surface site with coordination number 5 on α-AlF<sub>3</sub>(01-12), reaction AlBr* + F* + HBr(g) → AlBr2* + HF(g) at a top Al atom (originally bonded to 5 F), 1.92 nm² surface cell / r²SCAN+rVV10 (remark: not checked against measurements; a state may be metastable) / ΔE of ligand uptake: 0.57 eV
fluorinated α-Al2O3(0001), with 15.3 F per nm², reaction Al(C2H5)2* + F* + Zn(C2H5)2(g) → Al(C2H5)3* + ZnF(C2H5)(g) at a top Al atom (originally bonded to 3 O and 3 F), 1.37 nm² cell / ωB97M-V//r²SCAN+rVV10 (remark: not checked against measurements) / ΔE of ligand uptake: 1.88 eV
β-ZrF<sub>4</sub> (100) facet, reaction Zr(NH3)* + NH3(g) → Zr(NH3)2* at a top Zr atom (originally bonded to 6 F), 1.54 nm² surface cell / rev-vdW-DF2//r²SCAN+rVV10 (remark: not checked against measurements) / ΔE of ligand uptake: -1.01 eV
fluorinated monoclinic HfO2(-111), with 18.3 F per nm², reaction Hf(Me2amd)2* + F* + H(Me2amd)(g) → Hf(Me2amd)3* + HF(g) (Me2amd = N,N'-dimethylacetamidinate) at a top Hf atom (originally bonded to already come out onto the surface, 6.3 Å from its site, and has 6 F), in a rebuilt form of the surface, 1.31 nm² cell / HSE06-D3(BJ)//r²SCAN+rVV10 (remark: not checked against measurements; includes a rearrangement of the surface; the surface has many rebuilt forms, and lower ones may exist; the surface is metastable, as it has a lower form) / ΔE of ligand uptake: 0.51 eV
clean β-Ga<sub>2</sub>O<sub>3</sub>(010), reaction Ga(hfac)* + Hhfac(g) → Ga(hfac)2* + H* (on O) at a top Ga atom (originally bonded to 3 O), 1.37 nm² surface cell / r²SCAN+rVV10 (remark: not checked against measurements; a state may be metastable; crowded by its periodic images; the surface is metastable, as it has a lower form) / ΔE of ligand uptake: -2.61 eV